Formula  System  Theory  Remark  Result
clean monoclinic HfO2(001) surface  S atom (bonded to H and C, and to Hf of the surface; donating an H bond to O) of intact adsorbed EtSH, adsorbed at a surface density of 0.95 × 10¹⁴ per cm²  HSE06 ΔSCF on r²SCAN+rVV10 geometries  its lab check passed, but had no case like this; the surface is metastable, as it has a lower form; at best metastable, as a reacted form is lower  E_B(S 2p3/2) (adsorbate-free surface E_vac = 0, calibrated to one experimental line) 169.20 eV
(10-10)-oriented AlN whose outermost Al atoms each carry one NH2 and whose outermost N atoms each carry one H  S atom (in SH, which has no bond to the surface; bonded to H; accepting 5 H bonds from N) of reacted H2S (split into SH (with no bond to the surface) and H (on N)), adsorbed at a surface density of 1.08 × 10¹⁴ per cm²  PBEsol ΔSCF on r²SCAN+rVV10 geometries  its lab check passed, but had no case like this; other products may be lower  E_B(S 2p3/2) (adsorbate-free surface E_vac = 0, calibrated to one experimental line) 164.91 eV
Mo(110)-(2×1) with 0.5 ML of O in threefold hollow sites  S atom (in C6H13S; bonded to C, and to 3 Mo of the surface) of reacted HexSH (split into C6H13S (on Mo) and H (on Mo)), adsorbed at a surface density of 0.89 × 10¹⁴ per cm²  PBEsol ΔSCF on r²SCAN+rVV10 geometries  its lab check passed, but had no case like this; other products may be lower  Fermi-referenced S 2p3/2 XPS binding energy calibrated to a single measured peak 162.41 eV
clean Co(0001)  S atom (bonded to 3 Co of the surface) of reacted H2S (split into S (on Co) and 2 × H (on Co)), adsorbed at a surface density of 1.19 × 10¹⁴ per cm²  r²SCAN ΔSCF on r²SCAN+rVV10 geometries  other products may be lower  Fermi-referenced S 2p3/2 XPS binding energy calibrated to a single measured peak 160.80 eV